formula, symmetry, theory, reflectance (450 nm) [%], reflectance (550 nm) [%], reflectance (633 nm) [%], reflectance (650 nm) [%]
RhPt2, Cmcm, r2SCAN, 72, 76, 77, 77
Zr6Rh5Pt intermetallic, Immm, r2SCAN, 36, 42, 54, 57
La4SiSeS2, P2/m, r2SCAN+rVV10, 25, 25, 30, 30
LaYbSn, I4/mmm, r2SCAN, 47, 47, 51, 51
Y4SbAsS2, P2/m, r2SCAN, 28, 24, 22, 21
LaRh6Si3Sb, P-6m2, r2SCAN, 49, 51, 53, 53
Pd4BiSe (palladium bismuth selenide), Imma, r2SCAN, 50, 52, 57, 58
Mg2Co intermetallic, I4/mcm, r2SCAN, 54, 55, 52, 51
ScZr3Sb2 (scandium zirconium antimonide), I4mm, r2SCAN, 40, 46, 53, 54
NbMnRuSi (niobium manganese ruthenium silicide), F-43m, r2SCAN, 57, 58, 58, 58
MgZr2In5 intermetallic, Pbam, r2SCAN, 55, 57, 53, 52
YMg5Au6 intermetallic, P2/m, r2SCAN, 76, 82, 83, 83
Y2Ir2Cu, C2/c, r2SCAN, 50, 51, 52, 52
Mn2Ni2IrPtAl2, P-4m2, r2SCAN, 44, 46, 50, 50
Ba2La4Bi3N2 (barium lanthanum bismuth nitride), I4/mmm, r2SCAN+rVV10, 40, 34, 31, 31
V2PtC (vanadium platinum carbide), R-3m, r2SCAN, 53, 58, 65, 64
Y5Cu4Au intermetallic, P4/mmm, r2SCAN, 32, 37, 51, 56
MgPdPtCu, Pmmm, r2SCAN, 60, 61, 57, 57
Y2AuTe (yttrium gold telluride), Cmcm, r2SCAN+rVV10, 28, 34, 43, 44
Ba2MgZn intermetallic, P4/mmm, r2SCAN, 53, 62, 50, 48
Sr2Mg3Pd4, Cmce, r2SCAN, 49, 57, 62, 63
Mg4IrPtSn2 intermetallic, P-6m2, r2SCAN, 44, 46, 52, 52
Nb4SiB, P4/mcc, r2SCAN, 53, 56, 59, 60
Ir5Ga4Al, P4/mmm, r2SCAN, 43, 47, 49, 50